First-principles data

The point defect V_Pd[0] (4-fold site) in Ba₂Pd₃AgIn₄ in C222, #21 (30-atom cell, from the pure elements) was studied in HSE06 hybrid DFT (remark: doubtful: it includes the strain energy of another functional's geometry), where its defect formation energy equals 1.49 eV.
The point defect Pb_Sc in a sheet of scandium thiophosphate (1 in 6) was studied in HSE06 hybrid DFT, where its substitution energy equals 5.32 eV.
The (110) surface of TiFe₂Rh in F-43m, #216 (8.3 Å film) was studied in WC (remark: doubtful), where its calculated band gap equals 0.00 eV.
Within HSE06 hybrid DFT, Sn substituting for As in CaMgAsO4F in C2/c (1 in 4) is found to have a lattice constant a of 6.848 Å, a lattice constant b of 9.074 Å, a lattice constant c of 7.245 Å, a mean distance from the doped site to its 4 nearest neighbours of 1.935 Å and a change in volume per atom of 3.161 %.
The (101) surface of Hf4RhCu in P4/mmm (12.2 Å film) was studied in r2SCAN meta-GGA, where its work function equals 3.18 eV.
Within PBEsol+DMFT, the point defect Fe_Co (site 5 of 5) in Ru₂Rh₃Co₅ in P3m1, #156 (20% Fe) is found to have a largest lasting moment of a d shell in the paramagnet of 1.693 μB and a largest instantaneous moment of a d shell of 2.421 μB.
The point defect Cl_O in CaCu₆O₈ in Fm-3m, #225 (1 in 32) was studied in MACE-MPA-0 (machine-learned potential), where its substitution energy equals 1.46 eV.
The point defect Al_Te in InSiTe₃ in P-31m, #162 (1 in 18) was studied in r2SCAN+rVV10, where its calculated gap between filled and empty levels equals 0.000 eV.
Within GGA-PBEsol, a neutral V-on-Mn antisite in V6MnRu in Amm2 (32-atom cell, from the pure elements) is found to have a defect formation energy of 0.51 eV.
The (11-20) surface of CoNiCu₂ in R3m, #160 (3.7 Å film) was studied in GGA-PBEsol, where its density of states within about 0.2 eV of the Fermi level equals 1.016 states/eV per atom, its spin polarisation near the Fermi level equals -66.22 % and its largest spin moment on one atom equals 1.913 μB.
Within B3LYP, La₂S₂Po in P-3m1, #164 is found to have a calculated widest gap near the Fermi level of 2.896 eV and a calculated gap between filled and empty levels of 2.896 eV.
Pb₅STe₄ in C2/m, #12 was studied in HSE06 hybrid DFT, where its lattice constant a equals 15.02 Å, its lattice constant b equals 4.530 Å, its lattice constant c equals 11.09 Å, its density equals 7.982 g/cm³, its mean distance to the nearest neighbour equals 3.134 Å and its β of the conventional cell equals 119.5 °.